Calculated properties

Within r²SCAN+rVV10, NiSi(111) deposited on GaSb(100) is found to have a shortest distance across of 2.37 Å and an interface dipole of 0.256 eV.
amorphous La0.7P0.3O1.8 on 4H-SiC was studied in dielectric-dependent PBE0 (remark: a learned potential made the glass), where its computed insulator gap equals 6.26 eV.
Within r²SCAN+rVV10, SiTe2(01-11) deposited on Cu(100), coincidence cell 3 is found to have a work of separation of 1.76 J/m², a shortest distance across of 2.44 Å and a contact potential of 0.168 eV.
Pm-3m TiTc(110) on Im-3m W(110) was studied in r²SCAN+rVV10, where its work of separation equals 7.01 J/m², its shortest distance across equals 2.62 Å and its contact potential equals -0.380 eV.
Within r2SCAN, CuAu-I GaAlAs2 is found to have a shear modulus of 46 GPa and a Young's modulus of 115 GPa.
Within r2SCAN, BaTi2O5 [C2] is found to have a magnetic moment of 0.00 μB/atom.
tetragonal Ti2C [No. 136] was studied in r²SCAN, for its lowest face, where its surface energy equals 2.29 J/m² and its work function equals 3.62 eV.
Within r²SCAN+rVV10 with HSE06 band edges, AlSb(110)/GaP(110) is found to have a valence offset (film less substrate) of 0.472 eV and a conduction offset (film less substrate) of -0.187 eV.
NaI(100)/InGaO3(10-12) was studied in r²SCAN+rVV10 with HSE06 band edges, where its valence offset (film less substrate) equals 1.47 eV and its conduction offset (film less substrate) equals 2.64 eV.
P(010)/SnO2(100) was studied in r²SCAN+rVV10 with HSE06 band edges, where its valence offset (film less substrate) equals 3.12 eV and its conduction offset (film less substrate) equals 0.665 eV.
IrSi(101) deposited on ScPtSb(110) was studied in r²SCAN+rVV10, where its shortest distance across equals 2.40 Å and its interface dipole equals 1.09 eV.
LuRh2(110) on top of Ca2Nb2O7(110) was studied in r²SCAN+rVV10 with HSE06 band edges (remark: this method failed a lab check: a barrier's change between two metals on one substrate), where its electron barrier equals 0.200 eV and its hole barrier equals 2.73 eV.
Within r²SCAN+rVV10 with HSE06 band edges, Xe(111)/Al4C3(0001) is found to have a valence offset (film less substrate) of -3.53 eV and a conduction offset (film less substrate) of 1.29 eV.
I41/amd Sn(100) on Pm-3m ScRh3(100) was studied in r²SCAN+rVV10, where its work of separation equals 3.69 J/m², its shortest distance across equals 2.59 Å and its contact potential equals -0.875 eV.
Fm-3m SrS(100) on Pm-3m BaSnO3(100) was studied in r²SCAN+rVV10 with HSE06 band edges, where its valence offset (film less substrate) equals 1.89 eV and its conduction offset (film less substrate) equals 2.72 eV.
WSe2(0001)/AlGaAs2(112) [zincblende (110)] was studied in r²SCAN+rVV10 with HSE06 band edges, where its valence offset (film less substrate) equals 0.419 eV and its conduction offset (film less substrate) equals 0.0848 eV.
Within r²SCAN+rVV10, hexagonal CdSe(0001)A deposited on WSe2(0001) is found to have a work of separation of 0.323 J/m², a shortest distance across of 3.35 Å and an interface dipole of 0.335 eV.
Fm-3m Au(111) on Fm-3m SrCl2(111) was studied in r²SCAN+rVV10 with HSE06 band edges (remark: this method failed a lab check: a barrier's change between two metals on one substrate), where its electron barrier equals 3.44 eV and its hole barrier equals 3.21 eV.
NiS(10-11) on top of Ba4As2O(101) was studied in r²SCAN+rVV10 with HSE06 band edges (remark: this method failed a lab check: a barrier's change between two metals on one substrate), where its electron barrier equals 0.603 eV and its hole barrier equals 0.530 eV.
Within r²SCAN+rVV10, Pb(110) deposited on AgCd2GaS4(100) (remark: this method failed a lab check: work of separation) is found to have a work of separation of 0.462 J/m².
Fm-3m YP(100) on F-43m BeSe(110) was studied in r²SCAN+rVV10 with HSE06 band edges (remark: this method failed a lab check: a barrier's change between two metals on one substrate), where its electron barrier equals 1.36 eV and its hole barrier equals 1.98 eV.
Within r²SCAN+rVV10 with HSE06 band edges, CaSe(100)/Na3As(0001) is found to have a valence offset (film less substrate) of -1.26 eV and a conduction offset (film less substrate) of 0.871 eV.
Within r²SCAN+rVV10, Pd3Sn(100) deposited on tetragonal BaTiO3(100) is found to have a shortest distance across of 2.20 Å and an interface dipole of 0.252 eV.
Within r²SCAN+rVV10 with HSE06 band edges, Ca(111) on top of InSe(0001) (P63/mmc) (remark: this method failed a lab check: a barrier's change between two metals on one substrate) is found to have an electron barrier of 0.942 eV and a hole barrier of 0.180 eV.